DFT results

Task: estimate the r²SCAN result for Ga2InCa4 in R-3m.
Answer: product of resistivity and electron mean free path along the least favourable axis 36.1 ×10⁻¹⁶ Ω m²

Task: estimate the r²SCAN result for YbZn2(PO4)2 in P-1.
Answer: product of resistivity and electron mean free path along the least favourable axis 140 ×10⁻¹⁶ Ω m² and degree of spin polarization of the current 30 %

Q: What does r²SCAN give for ZnPtCa in Pnma?
A: The product of resistivity and electron mean free path along the least favourable axis is 19.7 ×10⁻¹⁶ Ω m².

Q: What does r²SCAN give for NiZr2N in Cmcm?
A: The product of resistivity and electron mean free path along the least favourable axis is 49.6 ×10⁻¹⁶ Ω m².